{"formula": "SrPdZnSn2", "case": "(100) film, about 9 Å thick (on the ordered crystal's own axes), with Au for the outermost Pd", "xc": "GGA-PBEsol", "average nearest-neighbor distance ⟨d_NN⟩ [Å]": 2.810, "out-of-plane distance between the outermost atoms [Å]": 7.287, "nearest-neighbor distance between a substituted site and the rest of the film [Å]": 2.703}
{"formula": "ordered MgSe₀.₅Te₀.₅ (110) surface", "sg": "P4/mmm, no. 123", "case": "17.1-Å-thick slab", "xc": "GGA-PBEsol", "γ_surf [J/m^2]": 0.24}
{"formula": "Ti₈Al₃", "sg": "C2/m, no. 12", "case": "Zn on the Al site (next to 12 Ti), 1/9 substitution", "xc": "GGA-PBEsol", "density of states within about 0.4 eV of the Fermi energy [states/eV per atom]": 1.059}
{"formula": "ordered AlP₀.₄Sb₀.₆", "sg": "Imm2, no. 44", "xc": "HSE06", "computed smallest direct gap [eV]": 1.025}
{"formula": "Ba₆PtS₅", "sg": "C2/m, no. 12", "case": "Cl on the S site (site 3 of 3), 1/15 substitution", "xc": "r²SCAN", "a-axis lattice constant [Å]": 7.865, "unit cell dimension b [Å]": 13.60, "unit-cell parameter c [Å]": 7.887, "average nearest-neighbor distance at the 6-coordinate dopant site [Å]": 3.319, "volume change per atom [%]": 0.122}
{"formula": "NbMnIrAl", "sg": "F-43m", "case": "(110) surface, 10.7 Å film", "xc": "GGA-PBEsol", "total magnetic moment per atom [Bohr magnetons per atom]": 0.33}
{"formula": "Ti₅Mn₄Fe (101) surface", "sg": "P4/mmm, no. 123", "case": "11.5-Å-thick slab", "xc": "r²SCAN", "remark": "doubtful", "γ_surf [J/m^2]": 1.94}
{"formula": "LaIrCoP₂", "sg": "I4̄m2, no. 119", "xc": "LDA", "remark": "doubtful: it includes the strain energy of another functional's geometry", "formation energy from the elements [eV atom⁻¹]": -1.02}
{"formula": "magnesium orthovanadate", "sg": "Cmce, no. 64", "case": "Ca on the Mg site (site 2 of 2), 1/6 substitution", "xc": "r²SCAN", "a-axis lattice constant [Å]": 6.157, "unit cell dimension b [Å]": 11.62, "unit-cell parameter c [Å]": 8.341, "average nearest-neighbor distance at the 6-coordinate dopant site [Å]": 2.275, "volume change per atom [%]": 4.332}
{"formula": "Rb2MgCdF6", "sg": "Fm-3m", "case": "(110) surface, 6.0 Å film", "xc": "GGA-PBEsol", "ionisation energy [eV]": 6.93}
{"formula": "Ru₁₇PbB₁₈", "sg": "R3m, no. 160", "xc": "SCAN", "density of states within about 0.4 eV of the Fermi energy [states/eV per atom]": 0.300}
{"formula": "Ta2WMo8", "sg": "C2/m", "case": "(100) surface, 15.5 Å film", "xc": "r²SCAN", "density of states within about 0.2 eV of the Fermi energy [states/eV per atom]": 0.665}
{"formula": "Sc4Pt2Ag", "sg": "R-3m", "case": "(10-11) surface, 3.9 Å film", "xc": "GGA-PBEsol", "γ_surf [J/m^2]": 1.36}
{"formula": "SrLa2", "sg": "I4/mmm", "case": "(110) surface, 10.6 Å film", "xc": "r²SCAN", "average nearest-neighbor distance ⟨d_NN⟩ [Å]": 3.652, "separation of the film's two opposite outermost atomic planes [Å]": 8.868, "shortest interatomic distance [Å]": 3.494}
{"formula": "LTO lanthanum copper oxide", "case": "Co on the Cu site, 1/4 substitution", "xc": "r²SCAN", "a-axis lattice constant [Å]": 5.348, "unit cell dimension b [Å]": 13.03, "unit-cell parameter c [Å]": 5.491, "average nearest-neighbor distance at the 4-coordinate dopant site [Å]": 1.938, "volume change per atom [%]": 0.363}
{"formula": "Ti₂AgAl₅", "sg": "P4/mmm, no. 123", "case": "Hg on the Al site (next to 8 Al and 4 Ti), 1/20 substitution", "xc": "r²SCAN", "a-axis lattice constant [Å]": 4.036, "unit-cell parameter c [Å]": 7.805, "average nearest-neighbor distance at the 12-coordinate dopant site [Å]": 2.879, "volume change per atom [%]": 0.825}